{"compound": "RbLiIn₂I₈", "space_group": "P3̄", "method": "r2SCAN+rVV10", "computed band gap [eV]": 2.79}
{"compound": "K2PaNp2Se6", "space_group": "C2/m", "method": "r2SCAN+rVV10", "net magnetic moment μ [μB/atom]": 0.00}
{"compound": "LaCuGaGe₂", "space_group": "I4̄m2", "method": "DFT-r2SCAN", "free-carrier plasma frequency [eV]": 5.05, "rms electron group velocity at E_F [×10⁵ m/s]": 6.61, "ρ·λ [×10⁻¹⁶ Ω m²]": 14.1, "minimum unscreened plasma frequency [eV]": 4.14, "ħω_p (max) [eV]": 6.50, "ρλ along the most favorable axis [×10⁻¹⁶ Ω m²]": 9.61}
{"compound": "MnFe₃Sn₂(PO₄)₆", "space_group": "R3", "method": "r2SCAN+U", "average Bader charge of Mn [e]": 1.61, "average Bader charge of Fe [e]": 1.87, "average Bader charge of Sn [e]": 2.69, "average Bader charge of P [e]": 3.89, "average Bader charge of O [e]": -1.50}
{"compound": "CaScGa₃", "space_group": "Cmcm", "method": "DFT-r2SCAN", "free-carrier plasma frequency [eV]": 3.41, "rms electron group velocity at E_F [×10⁵ m/s]": 4.26, "ρ·λ [×10⁻¹⁶ Ω m²]": 19.5, "minimum unscreened plasma frequency [eV]": 2.09, "ħω_p (max) [eV]": 4.77, "ρλ along the most favorable axis [×10⁻¹⁶ Ω m²]": 10.7}
{"compound": "RbAuBr₂Cl₂", "space_group": "C2/c", "method": "r2SCAN+rVV10", "effective hole mass parallel to b [mₑ]": 0.89, "m*_h,∥c [mₑ]": 2.6, "m_h* normal to the bc plane [mₑ]": 30}
{"compound": "orthorhombic EuI₂", "space_group": "Pbca", "method": "r2SCAN+rVV10", "ΔE to next VB (same spin) [eV]": 0.00, "splitting between the highest spin-up and highest spin-down valence states [eV]": 2.41}
{"compound": "ZrNbGe", "space_group": "Pnma", "method": "DFT-r2SCAN", "number of electrons in occupied 4d states per Zr atom": 3.0, "centroid of the occupied Zr 4d PDOS (E_F = 0) [eV]": -1.74, "number of electrons in occupied 4d states per Nb atom": 4.3, "centroid of the occupied Nb 4d PDOS (E_F = 0) [eV]": -1.74, "number of electrons in occupied 4s states per Ge atom": 1.3, "centroid of the occupied Ge 4s PDOS (E_F = 0) [eV]": -8.95}
{"compound": "LiTlS", "space_group": "P4/nmm", "method": "r2SCAN+rVV10", "ΔE_hull [meV/atom]": 34, "cohesive energy per atom [eV atom⁻¹]": 3.28, "density [g/cm3]": 6.30, "energy of formation including the spin-orbit interaction [eV atom⁻¹]": -0.886}
{"compound": "Sr2Pd3Ga4Ge", "space_group": "P-4m2", "method": "DFT-r2SCAN", "Sr 4d partial density of states at the Fermi level per eV per Sr atom": 0.49, "Pd 4d partial density of states at the Fermi level per eV per Pd atom": 0.24, "Ga 4s partial density of states at the Fermi level per eV per Ga atom": 0.065, "Ga 4p partial density of states at the Fermi level per eV per Ga atom": 0.55, "Ge 4s partial density of states at the Fermi level per eV per Ge atom": 0.073, "Ge 4p partial density of states at the Fermi level per eV per Ge atom": 0.25}
{"compound": "Mg₂Ir₃Ge₂", "space_group": "R3̄m", "method": "DFT-r2SCAN", "remark": "metallic, and in good metals electrons carry most of the heat", "ratio of bulk modulus to shear modulus": 2.59, "longitudinal speed of sound [km/s]": 4.49, "transverse elastic wave velocity v_t [km/s]": 2.27, "average sound velocity [km/s]": 2.54, "Debye temperature T_D [K]": 301, "κ_min [W m⁻¹ K⁻¹]": 0.80}
{"compound": "ordered Ba₀.₅Ca₀.₅F₂", "space_group": "P4/mmm", "method": "DFT-r2SCAN", "ΔE_hull [meV/atom]": 63, "cohesive energy per atom [eV atom⁻¹]": 5.42, "density [g/cm3]": 4.25}